rhombohedral indium molybdenum oxide In6MoO12 [R-3, no. 148]; r²SCAN+D3(BJ); softest optical mode frequency at q = 0 (negative if unstable): 71.42 cm^-1; one-third of the trace of the high-frequency dielectric tensor: 5.179; mean long-wavelength refractive index: 2.276; Δn (ne − no): -0.082
cubic intermetallic Cr3Fe [Pm-3n, no. 223]; HSE06 (remark: doubtful); softest optical mode frequency at q = 0 (negative if unstable): -76.56 cm^-1
orthorhombic MgCd2SSe2 [Imm2, no. 44]; PBEsol; softest optical mode frequency at q = 0 (negative if unstable): 41.50 cm^-1
orthorhombic ordered Sn0.5Ge0.5O2 [Cmmm, no. 65]; rigid-ion Morse (force field); softest optical mode frequency at q = 0 (negative if unstable): 166.5 cm^-1
rhombohedral Pb4ZnS4Se [R3m, no. 160]; MACE-MPA-0 (machine-learned potential); softest optical mode frequency at q = 0 (negative if unstable): -41.11 cm^-1
tetragonal InGa2BSb4 [P-4m2, no. 115]; PBEsol; softest optical mode frequency at q = 0 (negative if unstable): 34.96 cm^-1
tetragonal lanthanum nickel phosphide La2Ni4P3 [I-4m2, no. 119]; r2SCAN; softest optical mode frequency at q = 0 (negative if unstable): 82.29 cm^-1
orthorhombic cobalt palladium silicide CoPdSi2 [Pmc21, no. 26]; PBEsol; softest optical mode frequency at q = 0 (negative if unstable): 129.9 cm^-1
monoclinic SBr3 [Cm, no. 8]; rev-vdW-DF2; softest optical mode frequency at q = 0 (negative if unstable): 21.40 cm^-1
Fe5CoNi4 [Cmmm]; SevenNet-l3i5 (machine-learned potential); softest optical mode frequency at q = 0 (negative if unstable): 114.1 cm^-1
tetragonal cerium iron nickel nitride Ce2FeNiN [P4/mmm, no. 123]; r2SCAN; softest optical mode frequency at q = 0 (negative if unstable): -70.08 cm^-1
rhombohedral iridium nickel silicide IrNi2Si4 [R-3m, no. 166]; PBEsol; softest optical mode frequency at q = 0 (negative if unstable): 94.41 cm^-1